Simulation summary

SrCo3O4 (Pm-3m) by DFT-HSE06 -> calculated bandgap energy 0.0 eV
SnWS4 (P-6m2) by DFT-HSE06 (remark: doubtful: the step to a band edge, which was taken from another method's bands, may not hold here) -> calculated bandgap energy 0.5 eV
tungsten trioxide (Pm-3m), (001) plane strained biaxially by +1% by PBE0@PBE -> calculated bandgap energy 2.7 eV [observed: unstrained WO3 (monoclinic): band gap 2.6 eV (approximate value)]
GeBiSbTe4, freestanding sheet by DFT-r2SCAN -> calculated bandgap energy 1.0 eV
δ-molybdenum mononitride (P6_3mc), biaxially strained by -3% in the (0001) plane, cell otherwise fixed by DFT-PBE -> calculated bandgap energy 0.0 eV [observed: unstrained MoN (hexagonal, ordered, P63mc): band gap 0 eV (a metal, no gap)]
Hf2TiMoSi2 (P2_1/m) by DFT (LDA) -> calculated bandgap energy 0.0 eV
ZnGeN2 (P3m1) by DFT (LDA) -> calculated bandgap energy 0.0 eV [observed: ZnGeN2 (Pna21): band gap 3.4 eV (direct)]
ordered Sc0.8In0.2N (Immm), (010) plane strained biaxially by +0.8% by DFT-PBEsol -> calculated bandgap energy 0.5 eV
Sn2GeTe3 (P-3m1) by PW91 (remark: doubtful: the gap is so narrow that the bands may be crossed or inverted) -> calculated bandgap energy 0.1 eV
ordered Sb2Te0.5Se0.5 (P-3m1), constrained to the Bi4TeSe lattice by DFT-PBE -> calculated bandgap energy 0.0 eV
Ga6P2AsSb3 (Pmm2) by DFT-PBEsol (remark: doubtful: the gap is so narrow that the bands may be crossed or inverted) -> calculated bandgap energy 0.1 eV
In4AsN3 (P-43m), under uniaxial strain of +2.25% in the [111] direction, other dimensions fixed by SCAN -> calculated bandgap energy 0.0 eV